Computed values

NbO2F in Ima2 by r²SCAN shifted to the HSE06 gap -> direct absorption onset at α = 1 μm⁻¹ 4.08 eV, calculated offset of the absorption onset above the band gap 0.34 eV, direct absorption onset at α = 10 μm⁻¹ 4.29 eV, direct-transition absorption coefficient α(589 nm) 0.00 per μm, photovoltaic efficiency limit of a 0.5 μm film from direct optical transitions 0.1 %
Cs3KO8Te2 in P-3m1 by r²SCAN shifted to the HSE06 gap -> direct absorption onset at α = 1 μm⁻¹ 5.28 eV, calculated offset of the absorption onset above the band gap 0.37 eV, direct absorption onset at α = 10 μm⁻¹ 5.60 eV, direct-transition absorption coefficient α(589 nm) 0.00 per μm, photovoltaic efficiency limit of a 0.5 μm film from direct optical transitions 0.0 %
CaCrLaO6Ta in Pc by r²SCAN+U shifted to the HSE06 gap -> direct absorption onset at α = 1 μm⁻¹ 3.05 eV, calculated offset of the absorption onset above the band gap 0.13 eV, direct absorption onset at α = 10 μm⁻¹ 3.32 eV, direct-transition absorption coefficient α(589 nm) 0.00 per μm, photovoltaic efficiency limit of a 0.5 μm film from direct optical transitions 4.1 %
Cu3AuF8 in P-1 by r²SCAN shifted to the HSE06 gap -> direct absorption onset at α = 1 μm⁻¹ 3.06 eV, calculated offset of the absorption onset above the band gap 0.13 eV, direct absorption onset at α = 10 μm⁻¹ 3.12 eV, direct-transition absorption coefficient α(589 nm) 0.00 per μm, photovoltaic efficiency limit of a 0.5 μm film from direct optical transitions 3.8 %